DFT results

We ran optB88-vdW//rev-vdW-DF2 on SiBr3 adsorbed on Si/Ti-terminated C54-TiSi2(131) (axes a < b < c) (remark: the same calculation in rev-vdW-DF2 missed its lab check; some starts fell apart, so it may be short-lived) and found that its ΔEf (vs. HBr(g), SiH4(g), H2(g)) is -4.80 eV.
We ran HSE06 on the N_O defect in a-In-Ga-Zn-O with a cation ratio of In:Ga:Zn = 3:2:1 (mean for 4 sites with 1 indium and 2 gallium next to the defect anion, Fermi level at the bottom of the conduction band, ½N2 and ½O2 as references) (remark: a learned potential made the glass; not checked against measurements, and a related check on crystals missed; a single hole may be bound too weakly) and found that its defect formation energy E^f[X^q] for q = 0 is 4.55 eV.
When Ti(N(CH3)2)Cl2 adsorbed on Al-terminated Al3Ti(110) is calculated with rev-vdW-DF2 (remark: this method missed its lab check), the formation energy relative to Ti(s), CH4(g), NH3(g), HCl(g) and H2(g) is -3.02 eV.
When the molecular N2 interstitial defect in amorphous InGaO (In/Ga = 1/5) (vs. gas-phase N2, Fermi level set to the CB edge, site by a void, relaxed structure for q = 0: N2 molecule, zero metal coordination on each N) is calculated with HSE06 (relaxed in HSE06) (remark: a learned potential made the glass; not checked against measurements; without dispersion; one site in one model), the defect formation energy E^f[X^q] for q = 0 is 0.83 eV.
When Rh(PF3)4 on Rh(111) is calculated with r2SCAN+rVV10//rev-vdW-DF2 (remark: the same calculation in rev-vdW-DF2 missed its lab check; some starts fell apart, so it may be short-lived; the slab's lower magnetic state isn't used), the reaction energy to form it from solid rhodium and gaseous HF, PH3 and H2 is -11.23 eV.
When CH adsorbed on Ru(0001) precovered with 5.9 I per nm² (1.02 nm² cell) is calculated with optB88-vdW//rev-vdW-DF2 (remark: the same calculation in rev-vdW-DF2 missed its lab check on clean surfaces), the energy of formation from CH4(g) and H2(g) is 0.97 eV and the change in adsorbate binding energy from the clean surface (positive = weakened, negative = strengthened) is 0.48 eV.
When SiF on Mo(111) is calculated with r2SCAN+rVV10//rev-vdW-DF2 (remark: the same calculation in rev-vdW-DF2 missed its lab check; some starts fell apart, so it may be short-lived), the ΔEf (vs. HF(g), SiH4(g), H2(g)) is -3.10 eV.
When CH2NC(CH3)NCH adsorbed on Ni-terminated δ-Ni2Si(100) (axes b < a < c) is calculated with optB88-vdW//rev-vdW-DF2 (remark: the same calculation in rev-vdW-DF2 missed its lab check), the ΔEf (vs. CH4(g), NH3(g), H2(g)) is 5.00 eV.